We ran HSE06 on orthorhombic ZnCuAs in Cmcm and found that its computed band gap is 0.00 eV.
We ran PET-OMat-S (machine-learned potential) on La3CoAl3Si2 in P-62m and found that its average volume per atom is 21.4 Å³/atom.